DFT results

According to SG4, MgSc$_{2}$Ir (space group Fm-3m) has a density of states within about 0.4 eV of the Fermi level of 0.666 states/eV per atom.
At the r2SCAN level, neutral Pt$_{Si}$ (site 1 of 3) in Y$_{2}$PtNi$_{3}$Si$_{4}$ (space group P-4m2) (calculated in a cell of 30 atoms) shows a density of states within about 0.4 eV of the Fermi level of 0.524 states/eV per atom.
According to MS0, neutral Cu$_{Mo}$ in Ti$_{3}$Mo$_{2}$Cu (space group P4/mmm) (calculated in a cell of 24 atoms) has a density of states within about 0.4 eV of the Fermi level of 1.013 states/eV per atom.
At the r2SCAN level, neutral V$_{Ba}$ in Ba$_{2}$Ag$_{4}$Bi$_{3}$Sb (space group P-4m2) (calculated in a cell of 30 atoms) shows a density of states within about 0.4 eV of the Fermi level of 0.402 states/eV per atom.
At the HISS level, W$_{Pt}$ (site 1 of 2) in D0c Pt$_{3}$Al (16.7% W-doped) shows a density of states within about 0.4 eV of the Fermi level of 0.521 states/eV per atom.
According to HSE06, Ni$_{Cu}$ in Pt$_{2}$CuAl (space group P4/mmm) (1-in-8 replacement) has a density of states within about 0.4 eV of the Fermi level of 0.202 states/eV per atom.
At the HSE06 level, Se substituting for Sb (site 2 of 2) in Y6As2Sb3Bi (space group P-1) (1 in 12) shows a density of states within about 0.4 eV of the Fermi level of 0.108 states/eV per atom.
At the optB88-vdW level, Zn$_{Cu}$ in NbCuAl$_{2}$ (space group P4/mmm) (1-in-8 replacement) shows a density of states within about 0.4 eV of the Fermi level of 0.268 states/eV per atom.